1. In$_{4}$Sb$_{2}$Se$_{9}$ (P-3c1, no. 165): perturbation theory (r2SCAN) electronic permittivity, as AMSET was given it 13.7
2. MgGa$_{2}$SnN$_{4}$ (Pc, no. 7), temperature: 900, bands: hse06, carriers: electrons, doping: 19: perturbation theory (r2SCAN) electronic permittivity, as AMSET was given it 5.5
3. zincblende zinc sulfide (F-43m, no. 216): perturbation theory (r2SCAN) electronic permittivity, as AMSET was given it 5.4
4. LaTeCl (P4/nmm, no. 129): perturbation theory (r2SCAN) electronic permittivity, as AMSET was given it 7.5
5. Cu$_{2}$GaAlS$_{4}$ (I-4, no. 82): perturbation theory (r2SCAN) electronic permittivity, as AMSET was given it 6.6
6. BiGa2Se4 (P4/nnc): perturbation theory (r2SCAN) electronic permittivity, as AMSET was given it 8.0
7. Mg5Te4S (I-4), temperature: 600, bands: hse06, carriers: electrons, doping: 19: perturbation theory (r2SCAN) electronic permittivity, as AMSET was given it 4.8
8. carbon (Immm, no. 71): perturbation theory (r2SCAN) electronic permittivity, as AMSET was given it 5.3